Simulation summary

* h-BN (P63/mmc), B on N's site next to Mg on B's site, at the measured lattice, charge +3, atom: Mg with 3 N at 2.11 to 2.19 Å and 4 B at 2.36 to 2.57 Å, part of the defect: DFT (r2SCAN) Bader charge of Mg (ground state) 1.65 e
* WN (Pm-3m), interstitial Mg: DFT (r2SCAN) Bader charge of Mg 1.71 e, magnetic moment of Mg 0 μB, relaxation volume 7.0 Å³, shortest Mg-N distance 2.05 Å
* ZrSi2 (Cmcm), Mg on Zr's site: DFT (r2SCAN) Bader charge of Mg 1.66 e, magnetic moment of Mg 0 μB, relaxation volume 0.8 Å³, shortest Mg-Si distance 2.73 Å